Calculated properties

Calculations on Y4Sb3P in Cmmm with r²SCAN+rVV10 yield a DOS at the Fermi level (SOC included) of 0.12 per eV per atom. Calculations on YMg2Au2Ga2 in #166 with DFT-r2SCAN yield a DOS at the Fermi level (SOC included) of 0.51 per eV per atom. Calculations on Ba2PbPaS6 in #14 with r²SCAN+rVV10 yield a DOS at the Fermi level (SOC included) of 0.41 per eV per atom. With DFT-r2SCAN, we obtain for Hf4AuAl3 in Pmm2 a DOS at the Fermi level (SOC included) of 0.68 per eV per atom. Calculations on CsRhIrSb2 in #119 with r²SCAN+rVV10 yield a DOS at the Fermi level (SOC included) of 0.28 per eV per atom. Calculations on La2Pt2Te in #139 with r²SCAN+rVV10 yield a DOS at the Fermi level (SOC included) of 0.42 per eV per atom. Calculations on Au2ZnAl in P4mm with DFT-r2SCAN yield a DOS at the Fermi level (SOC included) of 0.25 per eV per atom. Calculations on Y5BiP6 in C2/m with DFT-r2SCAN yield a DOS at the Fermi level (SOC included) of 0.003 per eV per atom. With DFT-r2SCAN, we obtain for SrIrZn2 in #63 a DOS at the Fermi level (SOC included) of 0.58 per eV per atom. Calculations on HfFeRuAl in F-43m with DFT-r2SCAN yield a DOS at the Fermi level (SOC included) of 0.17 per eV per atom and a cohesion energy calculated with SO coupling of 5.57 eV atom⁻¹. With DFT-r2SCAN, we obtain for Ca4PtSn3 in #25 a DOS at the Fermi level (SOC included) of 0.54 per eV per atom. With DFT-r2SCAN, we obtain for La2Ni15Au2 in R-3m a DOS at the Fermi level (SOC included) of 1.15 per eV per atom. With DFT-r2SCAN, we obtain for Ti3TaFe2 in #123 a DOS at the Fermi level (SOC included) of 0.65 per eV per atom and a cohesion energy calculated with SO coupling of 5.23 eV atom⁻¹. Calculations on Y2NiIrSi4 in Amm2 with DFT-r2SCAN yield a DOS at the Fermi level (SOC included) of 0.38 per eV per atom and a cohesion energy calculated with SO coupling of 5.64 eV atom⁻¹. Calculations on W2RhB2 in #127 with DFT-r2SCAN yield a DOS at the Fermi level (SOC included) of 0.34 per eV per atom and a cohesion energy calculated with SO coupling of 6.84 eV atom⁻¹. With DFT-r2SCAN, we obtain for Sr3AuAl3Si2 in #189 a DOS at the Fermi level (SOC included) of 0.14 per eV per atom.